## bare TiN(100) versus amorphous Si3N4 with 4.3 NH2 and 4.3 NH per nm², initial uptake of bis(cyclopentadienyl)ruthenium after the inhibitor aniline (100 Pa; a layer with a one-molecule gap in each cell wherever it stays), precursor at 10 Pa
transition-state theory on optB88-vdW//r2SCAN+rVV10 (no better than guessing on published processes) results
remark: r2SCAN+rVV10 missed its lab check on sticking probabilities; first steps on ideal surfaces, not a film's selectivity; one patch of a glass that a learned potential made; the slab has a lower form; this approach missed its lab check on selectivity; uptake on TiN(100) is rough
log10 of the uptake rate on TiN(100) over that on Si3N4 at 150 °C: 21.8
log10 of the uptake rate on TiN(100) over that on Si3N4 at 350 °C: 14.8